Calculated properties

crystal; space group; observed; method; result
Ca3Mg2Ga4; C2/m; -; DFT-r2SCAN; elastic stiffness constant C46 -5.9 GPa
Y6AgSe4; Cmcm; -; r²SCAN+rVV10; "mean Ag Bader volume 41.4 Å^3; mean Y Bader volume 18.5 Å^3; mean Se Bader volume 31.0 Å^3"
C4H12F2Ga2N2O8P2; No. 2; -; r²SCAN with spin–orbit coupling; "spin splitting ΔEVB 0.00 meV; valence-band spin-splitting constant 0.00 eV Å; conduction-electron spin splitting 0.00 meV; spin-splitting strength α in the conduction band 0.00 eV Å"
Ag3Au2Zn9; C2/m; -; DFT-r2SCAN; "spectral reflectance R(λ) at 450 nm 70 %; spectral reflectance R(λ) at 550 nm 70 %; spectral reflectance R(λ) at 633 nm 73 %; spectral reflectance R(λ) at 650 nm 74 %"
Fr2NbIBr5; No. 107; -; r²SCAN+rVV10; conduction-band effective mass 2.10 m_e
NiPdF6 (nickel palladium fluoride); No. 225; NiPdF6 (LiSbF6 type, R-3): saturation moment per atom = 0.177 μB (4.2 K, magnetization vs 1/H); r²SCAN+U; magnetic moment per atom 0.00 μB per atom
CaCr2(P2O7)2; No. 1; -; r²SCAN+U; volume 11.7 Å3/atom
CsGeSbTe3; No. 11; -; r²SCAN+rVV10; "energy above the hull (EAH) 18 meV/atom; cohesive energy 2.97 eV atom⁻¹; ρ_calc 5.18 g cm⁻³; heat of formation with spin-orbit effects included -0.439 eV atom⁻¹"